DFT results

When O⁻ formation from gaseous IrOCl3 by electron-induced ion-pair dissociation, leaving IrCl3⁺ is calculated with r2SCAN-D4//ωB97X-D3(BJ) (remark: not checked against measurements; a ground state's spin is unsure), the thermodynamic energy threshold E_thr at 0 K is 11.88 eV. When electron attachment to an isolated AlCl(OH)2 molecule with dissociation into neutral AlCl(OH) and the OH⁻ anion is calculated with CCSD(T)//ωB97X-D3(BJ) (remark: not checked against measurements), the thermodynamic energy threshold E_thr at 0 K is 3.74 eV. We ran B2GP-PLYP-D3(BJ)//ωB97X-D3(BJ) on I⁻ formation from gaseous HfOI by electron-induced ion-pair dissociation, leaving HfO⁺ (remark: not checked against measurements) and found that its thermodynamic energy threshold E_thr at 0 K is 7.77 eV. When the gas-phase dissociative ionization e⁻ + GeF4(NH3) → GeF4 + NH3⁺ + 2 e⁻ is calculated with PBE0-D3(BJ)//ωB97X-D3(BJ) (remark: not checked against measurements), the thermodynamic energy threshold E_thr at 0 K is 10.75 eV.